Q: What does PET-MAD-S 1.6+D3(BJ) (machine-learned potential) give for AlAsGaP [R3m] (-3% strain along [0001], no Poisson relaxation) (remark: without LO-TO splitting)?
A: The highest zone-center phonon frequency is 456 cm⁻¹.

Q: What does PBEsol give for Br4I2InNaSr2 [P1] (at 2 gigapascals) (remark: without LO-TO splitting)?
A: The highest zone-center phonon frequency is 185 cm⁻¹.

Task: estimate the r2SCAN result for GeN8Si5 [F-43m] (at 4 gigapascals) (remark: without LO-TO splitting).
Answer: highest zone-center phonon frequency 1007 cm⁻¹

Q: What does PET-OMat-S (machine-learned potential) give for RbMgBi [P4/nmm] (-2.25% biaxial strain in the (110) plane, other dimensions held) (remark: without LO-TO splitting)?
A: The highest zone-center phonon frequency is 236 cm⁻¹.